Simulation summary

BaSr₃SSe₃ [Pmmm, No. 47] by PBEsol => longitudinal wave velocity of the polycrystalline aggregate 4.257 km s⁻¹, transverse wave speed c_T in a polycrystalline solid 2.477 km s⁻¹, Debye characteristic temperature from elastic data 262.4 K
VMo5Ni2 [P-4m2] by r2SCAN => longitudinal wave velocity of the polycrystalline aggregate 6.472 km s⁻¹, transverse wave speed c_T in a polycrystalline solid 3.390 km s⁻¹, Debye characteristic temperature from elastic data 468.1 K
RuCuAl₆ [Fm-3m, No. 225] by r2SCAN => longitudinal wave velocity of the polycrystalline aggregate 6.264 km s⁻¹, transverse wave speed c_T in a polycrystalline solid 2.875 km s⁻¹, Debye characteristic temperature from elastic data 397.9 K
Sr₃AuN [Pm-3m, No. 221] by PET-OMAD-S (machine-learned potential) => longitudinal wave velocity of the polycrystalline aggregate 3.569 km s⁻¹, transverse wave speed c_T in a polycrystalline solid 2.015 km s⁻¹, Debye characteristic temperature from elastic data 223.7 K
Pd₃PtAg₄ [C222, No. 21] by PBEsol => longitudinal wave velocity of the polycrystalline aggregate 4.345 km s⁻¹, transverse wave speed c_T in a polycrystalline solid 2.069 km s⁻¹, Debye characteristic temperature from elastic data 277.6 K
BeZnTe₂ [I-42d, No. 122] by PBEsol => longitudinal wave velocity of the polycrystalline aggregate 4.197 km s⁻¹, transverse wave speed c_T in a polycrystalline solid 2.387 km s⁻¹, Debye characteristic temperature from elastic data 270.8 K
Ti₄Si₃GeTe₄ [I-42m, No. 121] by PBEsol => longitudinal wave velocity of the polycrystalline aggregate 4.947 km s⁻¹, transverse wave speed c_T in a polycrystalline solid 3.031 km s⁻¹, Debye characteristic temperature from elastic data 376.2 K
InCdBiBr₄Cl₂ [C2, No. 5] by PBEsol => longitudinal wave velocity of the polycrystalline aggregate 2.293 km s⁻¹, transverse wave speed c_T in a polycrystalline solid 1.081 km s⁻¹, Debye characteristic temperature from elastic data 112.4 K
Ba₃CaP₄As₄ [Cm, No. 8] by r2SCAN (remark: doubtful: it relaxed to a cell whose proportions differ from the given one's by over 8%) => longitudinal wave velocity of the polycrystalline aggregate 4.073 km s⁻¹, transverse wave speed c_T in a polycrystalline solid 2.242 km s⁻¹, Debye characteristic temperature from elastic data 249.6 K
Ba₂AlSi₃ [Imm2, No. 44] by PBEsol => longitudinal wave velocity of the polycrystalline aggregate 4.743 km s⁻¹, transverse wave speed c_T in a polycrystalline solid 2.826 km s⁻¹, Debye characteristic temperature from elastic data 317.9 K
Nb₈CuAg₃ [I4mm, No. 107] by r2SCAN => longitudinal wave velocity of the polycrystalline aggregate 4.728 km s⁻¹, transverse wave speed c_T in a polycrystalline solid 1.773 km s⁻¹, Debye characteristic temperature from elastic data 231.2 K
CuPdAs [F-43m, No. 216] by PET-OMat-S (machine-learned potential) => longitudinal wave velocity of the polycrystalline aggregate 3.945 km s⁻¹, transverse wave speed c_T in a polycrystalline solid 1.459 km s⁻¹, Debye characteristic temperature from elastic data 193.4 K